First-principles data

Crystal & Case & Theory & Remark & Result \\
\hline
gaseous TaCl2 & name: tantalum dichloride & ωB97M-V//ωB97X-D3(BJ) & not checked against measurements; a ground state's spin is unsure & vertical IP 8.09 eV; adiabatic IP 7.72 eV; vertical electron affinity 1.68 eV; EA_adiab 1.70 eV; vertical electron detachment energy of the anion 1.74 eV \\
gaseous RhCp(CO)(NCMe) & name: (acetonitrile)(carbonyl)(cyclopentadienyl)rhodium & PBE0-D3(BJ)//ωB97X-D3(BJ) & not checked against measurements & vertical IP 6.27 eV; adiabatic IP 6.08 eV; adiabatic electron affinity (AEA) for forming the rearranged anion 0.67 eV; vertical electron detachment energy of the rearranged anion 2.04 eV \\